DFT results

| Compound | Space group | Case | Method | DOS near E_F (about ±0.4 eV) [states/eV per atom] | Spin polarization around the Fermi energy [%] | net magnetic moment of the simulation cell (spin only) [μB] | Largest single-site spin moment (m_max) [μB] |
|---|---|---|---|---|---|---|---|
| CuNi8 | I4/mmm | neutral antisite Cu on the Ni sublattice (Cu(Ni)) (next to 2 Cu and 10 Ni), periodic cell with 27 atoms | r²SCAN | 1.135 | -73.72 | 16.46 | 0.782 |